ABC-type thermal ALD of PtSi (A = PtF6, B = SiCl4, C = H2) on Si-terminated PtSi(011) (cell axes b < a < c), doses: 10 Pa for 2 s then 100 Pa for 10 s then 100 Pa for 10 s, with 5 s purges
functional: a mean-field microkinetic model on r2SCAN+rVV10//rev-vdW-DF2 (worse than guessing on published processes)
remark: this model missed its lab check; saturation is unsure, as dense layers rebuild the surface; no growth of PtSi; that may be false, as this functional puts deposition too far uphill; not yet steady; the outcome rests on a by-product's vapour pressure, which is very unsure; a gap in growth may be false, as a full layer can jam in the model
net GPC (Pt, 200 °C): 0.00 atoms/nm²
net GPC (Si, 200 °C): 0.00 atoms/nm²